Calculated properties

Within r²SCAN+rVV10, the reaction O-H* + Ta(NMe2)5 → O-Ta(NMe2)4* + HNMe2 (Ta(NMe2)5 = pentakis(dimethylamido)tantalum) at a full inhibitor layer of acetic acid (bound by AcOH + OH* → C2H3O2* + H2O; 3.4 per nm²) on a-SiO2 (4.1 OH/nm²) (1.45 nm² cell) (remark: one patch of a glass that a learned potential made; the slab has a lower form) is found to have a Bader charge of the reacting O atom at the transition state of -1.58 e, a Bader charge of the reacting H atom at the transition state of 0.40 e, a Bader charge of the reacting Ta atom at the transition state of 2.71 e and a Bader charge of the reacting N atom at the transition state of -1.08 e.